Simulation summary

[r2SCAN+rVV10] amorphous HfO2 with 6.7 OH per nm², reaction O-H* + HfCp(NMe2)3 → O-Hf(C5H5)(NMe2)2* + HNMe2 (HfCp(NMe2)3 = (cyclopentadienyl)tris(dimethylamido)hafnium) at a full inhibitor layer of aniline (bound by aniline + OH* → C6H6N* + H2O; 4.2 per nm²), less one molecule per cell,, 1.19 nm² cell (remark: a surface atom is drawn up, over an unknown barrier; an unconfirmed saddle; one patch of a glass that a learned potential made): Bader charge of the reacting O atom at the transition state = -1.25 e, Bader charge of the reacting H atom at the transition state = 0.49 e, Bader charge of the reacting Hf atom at the transition state = 2.36 e, Bader charge of the reacting N atom at the transition state = -1.22 e